{"compound": "Zn₂(TeO₃)Cl₂", "space_group": "P2₁/m", "method": "r2SCAN+rVV10", "density ρ [g/cm3]": 4.66, "decomposition energy (negative if stable) [meV per atom]": 16, "atomisation energy per atom [eV per atom]": 3.52}
{"compound": "PtInGa", "space_group": "F-43m", "method": "r2SCAN+rVV10", "density ρ [g/cm3]": 10.75, "atomisation energy per atom [eV per atom]": 4.48, "Fermi-level density of states [per eV per atom]": 0.361}
{"compound": "CsZnAs", "space_group": "P6₃/mmc", "method": "r2SCAN+rVV10", "density ρ [g/cm3]": 5.03, "decomposition energy (negative if stable) [meV per atom]": -74, "atomisation energy per atom [eV per atom]": 2.41}
{"compound": "Mg₃MoO₆", "space_group": "R3", "method": "r2SCAN+U", "density ρ [g/cm3]": 4.20}